Calculated properties

## SiS₂ (space group #14)
PET-OMAD-S+D3(BJ) (machine-learned potential) results
energy relative to the Ibam structure: -16.04 meV/atom